## CdSiP2 [I-42d], Se substituting for Si, 1 in 8
DFT (PBEsol) results
ΔE_sub: 2.75 eV

## monoclinic BaSbGaS4 [P21/m], germanium on the gallium site (Ge_Ga), substitution level 1/4
hybrid DFT (HSE06) results
remark: doubtful: it includes the strain energy of another functional's geometry
ΔE_sub: 2.31 eV

## A15 V3Au [Pm-3n], As substituting for V, 1 in 24
PET-OMAD-S (machine-learned potential) results
ΔE_sub: 0.16 eV

## rhombohedral Y4Zn3In [R-3m], mercury on the indium site (Hg_In), substitution level 1/4
DFT (PBEsol) results
ΔE_sub: -0.07 eV

## monoclinic Hf2Nb2S5Te3 [Pm], bismuth on the tellurium site (Bi_Te) (site 3 of 3), substitution level 1/6
PET-OMAD-S (machine-learned potential) results
remark: doubtful: it includes the strain energy of another functional's geometry
ΔE_sub: 1.20 eV

## trigonal In2AlN3 [P3m1], sulfur on the nitrogen site (S_N) (site 2 of 6), substitution level 1/18
DFT (r2SCAN) results
remark: doubtful
ΔE_sub: 0.72 eV

## Mg7ZnO8 [Cm], F substituting for O (site 3 of 8), 1 in 32
DFT (PBEsol) results
ΔE_sub: 0.73 eV

## δ-Cr, substitutional tantalum (Ta_Cr) (14-fold site), substitution level 1/32
r2SCAN+SOC results
remark: doubtful: it includes the strain energy of another functional's geometry
ΔE_sub: 0.57 eV

## cubic LaCu7O12 [Im-3], platinum on the copper site (Pt_Cu) (6-fold site), substitution level 1/14
DFT (r2SCAN) results
ΔE_sub: -0.54 eV

## ZrSn3S4Se4 [Cm], Al substituting for Sn (next to 2 S and 4 Se), 1 in 6
PET-OMat-S (machine-learned potential) results
ΔE_sub: -0.63 eV

## Sc2FeCo3 [R-3m], Hf substituting for Sc, 1 in 8
DFT (r2SCAN) results
ΔE_sub: 0.05 eV

## orthorhombic ZrW2O8 [Pmn21], selenium on the oxygen site (Se_O) (site 4 of 6), substitution level 1/32
DFT (r2SCAN) results
ΔE_sub: 2.92 eV

## tetragonal Cs3PtH5 [P4/mbm], silver on the platinum site (Ag_Pt), substitution level 1/4
SevenNet-0+D3(BJ) (machine-learned potential) results
ΔE_sub: 2.18 eV

## trigonal Ir3Si2 [P-3m1], copper on the iridium site (Cu_Ir) (11-fold site), substitution level 1/18
DFT (r2SCAN) results
ΔE_sub: 1.64 eV

## M'-YTaO4 [P2/c], Nb substituting for Y, 1 in 4
DFT (PBEsol) results
ΔE_sub: 5.50 eV

## cubic LiLaPtSn [F-43m], nickel on the platinum site (Ni_Pt), substitution level 1/8
DFT (PBEsol) results
ΔE_sub: 1.24 eV

## monoclinic Fe5Co3B4 [Cm], zinc on the iron site (Zn_Fe) (site 4 of 5), substitution level 1/15
hybrid DFT (HSE06) results
remark: doubtful: it includes the strain energy of another functional's geometry
ΔE_sub: 0.97 eV

## CrPt2Au [P4/mmm], Zn substituting for Pt, 1 in 16
BEEF-vdW results
remark: doubtful: it includes the strain energy of another functional's geometry
ΔE_sub: -0.37 eV

## Ra2CdBi2 [C2/c], Li substituting for Cd, 1 in 6
DFT (PBEsol) results
ΔE_sub: -0.29 eV

## kesterite Cu2ZnGeS4 [I-4], indium on the copper site (In_Cu) (site 1 of 2), substitution level 1/8
mBEEF results
remark: doubtful: it includes the strain energy of another functional's geometry
ΔE_sub: 2.10 eV

## tetragonal YMn2Pd9 [P4/mmm], zinc on the palladium site (Zn_Pd) (site 2 of 4), substitution level 1/18
MACE-MPA-0 (machine-learned potential) results
remark: not the ground state
ΔE_sub: -0.89 eV

## CaF2 [Pnma], Ti substituting for Ca, 1 in 8
DFT (PBEsol) results
ΔE_sub: 4.10 eV

## triclinic In4Ga2P3Sb3 [P1], aluminum on the indium site (Al_In) (site 2 of 2), substitution level 1/8
hybrid DFT (HSE06) results
remark: doubtful: it includes the strain energy of another functional's geometry
ΔE_sub: -0.33 eV

## orthorhombic Ti4NiC2 [Cmcm], manganese on the nickel site (Mn_Ni), substitution level 1/6
MACE-MPA-0 (machine-learned potential) results
ΔE_sub: 0.64 eV